Calculated properties

Al2GaZn4Au3Li10As10(1 5 1) (#21) by r²SCAN -> surface energy 0.50 J/m²
ferroelectric orthorhombic HfO2(1 1 1) by r²SCAN (remark: may be polar) -> surface energy 1.65 J/m²
MnCo7 (Fm-3m), (111) surface by r²SCAN -> surface energy 2.42 J/m²
ReNbTe(1 1 1) (#216) by r²SCAN (remark: may be polar) -> surface energy 1.57 J/m²
Mg2ZnN2 (R-3m), (10-11) surface by r²SCAN -> surface energy 0.96 J/m²
Al3Mg(10-17) (#166) by r²SCAN -> surface energy 0.79 J/m²
AlPt7Sr2As3(0 0 1) (#119) by r²SCAN -> surface energy 1.08 J/m²
Li2Na2B2O5(1 1 1) (#63) by r²SCAN (remark: may be polar) -> surface energy 0.73 J/m²
TaScCa2O6(1 1 0) (#2) by r²SCAN -> surface energy 1.37 J/m²
Be24Mg6Se25S5(0 0 1) (#115) by r2SCAN+rVV10 -> surface energy 1.54 J/m²
MgLi3GeP3(1 3 -3) (#9) by r²SCAN -> surface energy 0.68 J/m²
HfSr2Te4(0 1 1) (#55) by r2SCAN+rVV10 -> surface energy 0.52 J/m²
GaCuYSi(1 5 0) (#63) by r²SCAN -> surface energy 1.26 J/m²
orthorhombic ZnGeN2(2 1 0) (#33) by r2SCAN+rVV10 -> surface energy 2.17 J/m²
Fe5AlB2 (I4/mcm), (112) surface by r²SCAN -> surface energy 2.28 J/m²
NbCuGaAl (Pmmm), (010) surface by r²SCAN -> surface energy 2.04 J/m²